At the MACE-MPA-0+D3(BJ) (machine-learned potential) level, monoclinic MgSc4In2HfO12 [C2] shows a volume of 14.2 Å³ per atom.
According to PBEsol, tetragonal Cd3PbS2Se2 [I4/mmm] has a volume of 22.5 Å³ per atom.
At the r²SCAN+D4+SOC level, a (11-20) film of ZnSe (about 8 Å thick) shows an electron affinity of 3.59 eV.
According to r2SCAN, a (110)-oriented surface of zinc-blende InSb (13.9 Å film) has a mean distance to the nearest neighbour of 2.826 Å, a distance between the film's outermost nuclei of 12.18 Å and a shortest distance between two atoms of 2.811 Å.
At the LDA level, a sheet of 2H-MoTe2 [P63/mmc] (3 layers) shows a cleavage energy of 0.24 J/m².
According to PBEsol, monoclinic Mo2CoS4 [C2/m] (remark: doubtful: it includes the strain energy of another functional's geometry) has a formation energy of -0.75 eV per atom.
According to LDA, the (001) surface of FeSi-type RuSi [P213] (9.3 Å film) has a surface energy of 2.53 J/m².
According to r2SCAN, a neutral antimony vacancy (V_Sb) (site 1 of 2) in monoclinic SnGeSb2Te5 [Cm] (36-atom cell) has a mean outward shift of the defect site's first shell of neighbours of 0.123 Å and a largest shift of a host atom of 0.390 Å.
At the PBEsol level, tetragonal SrAl4 [I4/mmm] shows a density of states within about 0.2 eV of the Fermi level of 0.255 states/eV per atom.
At the r²SCAN+D4 level, a two-dimensional crystal of rhombohedral Sb2SeTe2 [R3m] (1 layer) (remark: doubtful) shows an ionization energy of 5.05 eV.
According to r2SCAN, the (11-20) surface of Cd2PCl [P3m1] (8.6 Å film) has a calculated band gap of 1.18 eV.
According to PET-OMat-S+D3(BJ) (machine-learned potential), a two-dimensional crystal of monoclinic ordered Hf0.5Zr0.5O2 [C2/m] (1 layer) has a cleavage energy of 0.42 J/m².
According to EAM (force field), a (100)-oriented surface of monoclinic Pd2Ni3 [C2/m] (3.7 Å film) has a surface energy of 1.82 J/m².
At the r²SCAN+rVV10 level, a sheet of MoSeTe [P63mc] (1 layer) shows a mean distance to the nearest neighbour of 2.601 Å, a height between the outermost atoms of 3.460 Å and a lattice constant a of 3.424 Å.
At the optB86b-vdW level, cubic CoCuAl [F-43m] shows a calculated band gap of 0.00 eV.
At the HSE06@PBE level, a (001)-oriented surface of rock-salt CaSe (11.8 Å film) shows a calculated band gap of 3.37 eV. As measured, bulk CaSe (NaCl structure, Fm-3m) has a band gap of 3.85 eV (2 K, indirect, X-Gamma).